With ωB97X-D3(BJ), we obtain for gaseous SbCl3(NH3) (name: amminetrichloroantimony) a widest angle at antimony between Sb–Cl and Sb–N bonds of 166 °.